Computed values

With LAK on r2SCAN geometries, we obtain for an O atom (neighbours Ga at 1.90 Å (which has 4 O), In at 2.13 Å (5 O), In at 2.14 Å (5 O); 2.67 Å from the defect) at an O vacancy (charge 0; the missing O was bonded to 1 In, 1 Ga and 1 Zn; nearest metals In at 1.8 Å, Zn at 1.9 Å, Ga at 2.3 Å, In at 2.9 Å and In at 3.5 Å) in InGaZnO4 (amorphous) (remark: such values missed their lab check; a learned potential made the glass) a ¹⁷O quadrupolar coupling constant C_Q of 3.21 MHz and an electric field gradient asymmetry parameter of 0.65.